{"formula": "bare W(110)", "case": "(cyclopentadienyl)tris(dimethylamido)hafnium adsorbed on a full inhibitor layer of pyrrole (bound by pyrrole → C4H4N* + ½ H2; 4.7 per nm²), 1.48 nm² cell, gas at 10 Pa", "xc": "transition-state theory on r²SCAN+rVV10", "remark": "not checked against measurements; with estimated vibrations", "common logarithm of the fraction of sites occupied by the intact molecule at equilibrium at 250 °C, disregarding reactions": -5.9}
{"formula": "water molecule taken up intact or as two OH groups by amorphous InGaZnO4 formed by cooling at 3 kelvin per picosecond", "case": "at a site beside a void where it rests at charge 0 as a whole molecule, with O bonded to Zn at 2.08 Å, Fermi level at the conduction band minimum, against water vapour", "xc": "HISS", "remark": "a learned potential made the glass; not checked against measurements, and a related check on crystals missed; without dispersion; one site in one model", "E_f (q = 0) [eV]": -0.18}
{"formula": "bis(hexafluoroacetylacetonato)palladium adsorbed on bare Cu(111)", "case": "not dissociated, surface concentration 0.67E14 cm-2", "xc": "vdW-DF2", "remark": "the same calculation in r2SCAN+rVV10 missed its lab check", "Ead (negative values indicate attraction to the surface) [eV]": -0.87}
{"formula": "Pca2_1 Hf0.5Zr0.5O2 (100) slab in vacuum (6 cation layers)", "case": "spontaneous polarization along c, Hf/Zr/Hf/Zr plane sequence, top and bottom surfaces each with 1 HCl added per 26 Å²", "xc": "LDA on r²SCAN+rVV10 geometries", "remark": "not checked against measurements", "specific surface energy (mean of both faces, relative to the crystal and free HCl at 0 K) [J m-2]": 0.50, "formation energy relative to monoclinic P21/c bulk and gas-phase HCl at 0 K [meV per cation]": 175.7, "E(parent bulk) − E(monoclinic P21/c bulk) [meV per cation]": 43.3, "energy of adsorption on the initially bare film, per HCl (negative when energetically favoured) [eV]": -2.106}
{"formula": "elementary step COOH* → CO* + OH* on CoAl(110) with mixed Al/Co termination", "xc": "harmonic transition-state theory on rev-vdW-DF2", "remark": "this method missed its lab check on barriers", "log10(k1/s⁻¹), forward step, T = 200 °C": 8.6, "log10(k1/s⁻¹), forward step, T = 300 °C": 9.4, "log10(k1/s⁻¹), forward step, T = 400 °C": 10.0, "base-10 logarithm of the per-site reverse rate constant in s⁻¹ at 300 °C and unit coverages": -2.8}
{"formula": "initially clean Al(111) after adsorption of 14.5 F atoms per nm²", "case": "reaction 1/2 F2(g) → F(surface), simulation cell with a 0.83 nm² cross-section parallel to the surface", "xc": "RPBE//r²SCAN+rVV10", "remark": "r2SCAN+rVV10 missed its lab check; a rebuilt layer, which a real surface needn't reach", "average reaction energy from zero to this coverage [eV]": -4.15, "mean energy change of the reaction on going from 10.9 nm⁻² to this coverage [eV]": -4.34}
{"formula": "Au_5 on Ru(0001)-(2×2)-O (0.25 ML, hcp sites)", "case": "most favorable adsorption geometry found, cluster unreacted with the surface", "xc": "r²SCAN+rVV10", "remark": "this method missed its lab check; a larger cell may hold a lower, longer shape; the slab's magnetism may be an artefact", "Eb/n relative to isolated adatoms (positive = attractive) [eV]": 0.20, "E_(N−1) + E1 − EN (adsorbed clusters and isolated adatom) [eV]": 0.22, "energy per atom relative to the bulk metal [eV]": 0.40, "per-atom atomization energy of the supported cluster, to free atoms and the bare surface [eV]": 3.41, "fragmentation energy, N → 3 + 2 atoms, both fragments adsorbed [eV]": 0.40}
{"formula": "monoclinic zirconium oxide", "case": "O_{i}-O_{i} pair, charge +1, spin 1/2, about C1 symmetry, nucleus: Zr with 8 O at 2.10 to 2.28 Å, 2.22 Å from the atom with the most spin", "xc": "HSE06 hybrid DFT", "remark": "the isotropic part lacks core polarization", "axial hyperfine parameter b of ⁹¹Zr (defined by A∥ = a + 2b) [MHz]": -0.32}
{"formula": "CH3F_ads → CH3_ads + F_ads on silicon-terminated NbSi2(10-12)", "xc": "r²SCAN+rVV10//rev-vdW-DF2", "remark": "the same calculation in rev-vdW-DF2 missed its lab check; a structure isn't fully relaxed", "activation energy from the adsorbed reactant [eV]": 0.78, "transition-state level on the energy profile, with the gas-phase reactant as zero [eV]": 0.49}
{"formula": "gas-phase reaction Rh(iPr-amd)(C2H4)2 → Rh(C2H4)2 + iPr-amd", "case": "iPr-amd: N,N'-diisopropylacetamidinato", "xc": "ωB97M(2)//PBE0-D3(BJ)", "remark": "not checked against measurements; far from the other functionals", "bond dissociation energy at 298 K (as an enthalpy) [kJ mol⁻¹]": 348.6}
{"formula": "cluster of 4 Mn atoms on a 1L h-BN sheet", "case": "without surface reaction", "xc": "DFT (PBEsol)", "remark": "the same calculation in r2SCAN+rVV10 missed its lab check; the flat form may be barely stable, or a saddle; its magnetic state differs between methods", "energy of the heaped or upright form less the flat-lying form [eV]": 0.48}
{"formula": "amorphous HfO2 with 6.7 OH per nm²", "case": "reaction C4H7O2* + H* → C3H8 + CO2* at a full inhibitor layer of butanoic acid (bound by nPrCOOH + OH* → C4H7O2* + H2O; 5.0 per nm²), 1.19 nm² cell", "xc": "HSE06-D3(BJ)//r²SCAN+rVV10", "remark": "r2SCAN+rVV10 missed its lab check on layers' densities and losses; one patch of a glass that a learned potential made", "activation barrier [eV]": 3.32}
{"formula": "cubic zinc-blende AlN with 16.7% of the cations substituted by In", "case": "cell and ions relaxed to zero stress, single Al40In8N48 SQS cell", "xc": "r2SCAN meta-GGA", "remark": "not checked against measurements", "ΔE relative to wurtzite [meV per formula unit]": 34.0}
{"formula": "reaction of aqueous HF plus H3O⁺ that breaks the Hf–N bond in a Hf(OH)3-NHHf(OH)3 cluster representing the oxidized surface of hafnium nitride", "case": "pathway with the new ligand coordinating to the metal first, 3 additional explicit waters, preformed etchant complex at 1 mol/L", "xc": "ωB97M-V/C-PCM//B3LYP-D4", "remark": "this method missed its lab check; includes the metal's uptake of water; the metal may hold too few waters; forms with a further bridge, which can be much lower, were left out", "G_rel of the reactant complex (RC) at 25 °C, with the infinitely separated reactants set to zero [kJ mol⁻¹]": -217.1, "G(TS1) − G(separated reactants) for Hf–F formation at 25 °C [kJ mol⁻¹]": -187.8, "free energy at 25 °C of the intermediate with the bond unbroken and a new non-aqua ligand on the metal centre, relative to the isolated reactants [kJ mol⁻¹]": -276.7, "free energy of the product complex with respect to the isolated reactants at 25 °C [kJ mol⁻¹]": -337.5}
{"formula": "single Cu adatom on Mo(110) with Si in a quarter of its top layer", "xc": "r²SCAN+rVV10", "remark": "the added element's arrangement is assumed", "nearest Mo neighbor distance in the transition-state geometry of the most favorable hop [Å]": 2.48, "elevation above the unadsorbed surface's outermost atom at the activated state of the easiest hop [Å]": 1.99, "net Bader charge at the saddle point of the lowest-energy hopping path [e]": -0.19, "unsigned Hirshfeld spin moment of the adatom in the transition state for the easiest hop [μB]": 0.00}
{"formula": "gaseous AlCl2(OtBu)", "case": "name: (tert-butoxo)dichloroaluminium", "xc": "binary-encounter-Bethe (BEB) theory on Hartree-Fock orbitals with an ωB97M-V threshold", "remark": "not checked against measurements", "total EI cross section (100 eV) [Å²]": 19.6, "total EI cross section (200 eV) [Å²]": 15.5, "total EI cross section (500 eV) [Å²]": 9.09, "total EI cross section (1000 eV) [Å²]": 5.50}
{"formula": "α-cristobalite SiO2(101) with 2.4 OSiMe3 and 2.4 OH per nm²", "case": "O atom (in CO2; bonded to C) of reacted CO2 (turned into C2H3O2 (with CH3 from the slab, on Si)), coverage 0.61 per nm²", "xc": "PBEsol ΔSCF on r²SCAN+rVV10 geometries", "remark": "its lab check passed, but had no case like this; one of several forms of this termination; other products may be lower", "O 1s core-level binding energy (CLBE, from the surface's pre-adsorption vacuum level, aligned to one measured peak) [eV]": 537.10, "XPS chemical shift of O 1s from the substrate component [eV]": -0.12}
{"formula": "SiGe (F-43m) at 6.25% In occupancy of the Si site (1.5×10²¹ In atoms per cm³)", "case": "atomically ordered alloy, neutral dopants on a regular lattice, r2SCAN cell of the dopant-free crystal, SOC off", "xc": "r2SCAN meta-GGA", "remark": "not checked against measurements", "ΔE on doping of the lowest split VBM level [eV]": -0.943, "share of the valence-band-edge spectral weight in the lowest split level [%]": 11, "valence band edge shift due to doping (second split component from the bottom) [eV]": 0.264, "SW of the 2nd-lowest VBM sublevel [%]": 86}
{"formula": "Si(100)-(2×1) surface with every surface dimer terminated by one H per atom", "case": "etch step (*Ge)(*Si)(*SiH)SiF + HF(g) + H2O(g) → (*Ge)(*Si)SiF2 + *SiH2 + H2O(g) (HF breaking the Si-Si dimer bond, with H2O as the proton's relay; Ge in place of one of the site's Si neighbours), simulation cell with a 1.18 nm² cross-section parallel to the surface", "xc": "transition-state theory on rev-vdW-DF2//r²SCAN+rVV10", "remark": "r2SCAN+rVV10 missed its lab check on barriers", "lg(k/s⁻¹) at 25 °C, reactant already adsorbed": -5.2, "lg(k/s⁻¹) at 250 °C, reactant already adsorbed": 1.8, "lg(k/s⁻¹) at 600 °C, reactant already adsorbed": 5.4}
{"formula": "Ruddlesden-Popper Ba3Zr2O7", "case": "(001) film at 0% biaxial strain, space group I4/mmm, the ideal Ruddlesden-Popper cell's axes a ≤ b, single domain at 0 K and fixed strain", "xc": "r²SCAN+rVV10 with PBEsol's Born charges and ε∞", "remark": "not checked against measurements; functionals give different space groups", "lowest principal value of the static dielectric constant κ": 23.8, "intermediate principal component of the diagonalized static dielectric tensor": 42.3, "static dielectric constant εs (largest principal component)": 42.5}
{"formula": "intermediate of the gas-phase ligand exchange MoCl4 + Al(N(CH3)2)3 → Mo(N(CH3)2)Cl3 + Al(N(CH3)2)2Cl", "case": "spin triplet, original bonds retained alongside the new ones", "xc": "r²SCAN-D4//ωB97X-D3(BJ)", "remark": "not checked against measurements", "H_rel (298 K, separated reactants as zero) [kJ mol⁻¹]": -187.5}
{"formula": "amorphous multicomponent oxide with In, Ga and Zn cations in a mole ratio of 3:2:1", "case": "In atom (bonded to 5 O; 3.83 Å from the defect) at an O vacancy (charge +2; the missing O was bonded to 3 In and 1 Ga; nearest metals Ga at 2.1 Å, In at 2.3 Å, In at 2.4 Å, In at 2.8 Å and Zn at 2.9 Å)", "xc": "r2SCAN meta-GGA", "remark": "such values missed their lab check, which had only other elements; a learned potential made the glass; includes a lasting rearrangement of the glass", "nuclear quadrupole interaction constant C_Q(¹¹⁵In) [MHz]": -197, "EFG asymmetry parameter η": 0.80}
{"formula": "gaseous GaCl3(NH3)", "case": "name: amminetrichlorogallium", "xc": "B2GP-PLYP-D3(BJ)//ωB97X-D3(BJ)", "remark": "not checked against measurements", "vertical ionisation energy (VIE) [eV]": 10.89, "ionization energy (adiabatic) [eV]": 10.24, "electron affinity at the fixed neutral geometry [eV]": 0.15, "adiabatic EA with the anion optimized to a complex of weakly interacting fragments [eV]": 0.80, "vertical detachment energy (VDE) of the anion as a loosely bound fragment complex [eV]": 3.43}
{"formula": "C (carbon)", "sg": "#227", "case": "O_{C} center, charge -1, spin 1/2, about Cs symmetry, nucleus: C with 4 C at 1.47 to 1.55 Å, 1.47 Å from the atom with the most spin, mean of 2 alike", "xc": "HSE06 hybrid DFT", "isotropic ¹³C hyperfine coupling constant [MHz]": -24.8, "¹³C anisotropic hyperfine parameter b (A∥ = a + 2b) [MHz]": 0.97, "spin density integrated over the atom's Voronoi cell [electrons]": -0.006, "s-projected spin magnetization within the atom's PAW sphere [electrons]": -0.004, "site-projected net spin of p character (PAW sphere) [electrons]": -0.016}